Computed values

Task: estimate the r2SCAN, against HSE06's band edges result for a C interstitial (C_i) in pseudowollastonite-type strontium metagermanate (C2/c, monoclinic).
Answer: donor energy level below the bottom of the conduction band 2.89 eV, acceptor level above the VBM 4.43 eV and depth of the defect's deepest level from the nearer band edge 2.40 eV

Q: What does a hydrogen-like model (on r2SCAN+rVV10's band mass) give for an Al interstitial (Al_i) in orthorhombic PbS (lead sulphide) (Cmcm, orthorhombic) (remark: a hydrogen-like estimate)?
A: The donor energy level below the bottom of the conduction band is 0.00 eV and the depth of the defect's deepest level from the nearer band edge is 0.01 eV.

Q: What does r2SCAN+rVV10, against HSE06's band edges give for a Na interstitial (Na_i) in monoclinic SiSeS (P21/c, monoclinic)?
A: The donor energy level below the bottom of the conduction band is 0.94 eV and the depth of the defect's deepest level from the nearer band edge is 0.94 eV.

Q: What does r2SCAN, against HSE06's band edges give for vanadium substituting for Ti in LiNbO3-type zinc metatitanate?
A: The donor energy level below the bottom of the conduction band is 1.98 eV, the acceptor level above the VBM is 3.01 eV and the depth of the defect's deepest level from the nearer band edge is 1.98 eV.

Q: What does r2SCAN, against HSE06's band edges give for As on W's site in WO3 (Pbcm)?
A: The donor energy level below the bottom of the conduction band is 1.65 eV, the acceptor level above the VBM is 1.25 eV, the depth of the defect's deepest level from the nearer band edge is 1.25 eV, the defect luminescence band maximum is 0.58 eV and the classical carrier capture barrier ΔEb is 0.06 eV.

Q: What does r2SCAN, against HSE06's band edges give for Sn substituting for vanadium (Sn_V) in tetragonal VTa9O25 (I-4, tetragonal)?
A: The donor energy level below the bottom of the conduction band is 2.97 eV, the acceptor level above the VBM is 1.08 eV and the depth of the defect's deepest level from the nearer band edge is 1.08 eV.

Task: estimate the r2SCAN, against HSE06's band edges result for Bi substituting for S (Bi_S) in rhombohedral Cd4HgS5 (R3m, rhombohedral).
Answer: donor energy level below the bottom of the conduction band 0.55 eV, acceptor level above the VBM 1.08 eV and depth of the defect's deepest level from the nearer band edge 0.55 eV

Q: What does a hydrogen-like model (on r2SCAN+rVV10's band mass) give for a Na interstitial (Na_i) in tetragonal Sn2BeMgAs4 (I-4, tetragonal) (remark: a hydrogen-like estimate)?
A: The donor energy level below the bottom of the conduction band is 0.01 eV and the depth of the defect's deepest level from the nearer band edge is 0.01 eV.

Task: estimate the a hydrogen-like model (on r2SCAN's band mass) result for a H interstitial (H_i) in monoclinic Nb7LaO12 (P21/c, monoclinic) (remark: a hydrogen-like estimate).
Answer: donor energy level below the bottom of the conduction band 0.04 eV and depth of the defect's deepest level from the nearer band edge 0.04 eV

Task: estimate the r2SCAN+rVV10, against HSE06's band edges result for Pd substituting for Sb (Pd_Sb) in triclinic Sb8Se9S3 (P-1, triclinic).
Answer: donor energy level below the bottom of the conduction band 1.20 eV, acceptor level above the VBM 0.28 eV and depth of the defect's deepest level from the nearer band edge 0.31 eV

Q: What does r2SCAN, against HSE06's band edges give for interstitial Cu in La3Ga5SnO14 (P321)?
A: The donor energy level below the bottom of the conduction band is 0.89 eV, the depth of the defect's deepest level from the nearer band edge is 2.15 eV and the acceptor level above the VBM is 4.29 eV.

Task: estimate the r2SCAN, against HSE06's band edges result for interstitial Ni in Cd2GeSiP4 (I-4).
Answer: donor energy level below the bottom of the conduction band 1.65 eV and depth of the defect's deepest level from the nearer band edge 0.43 eV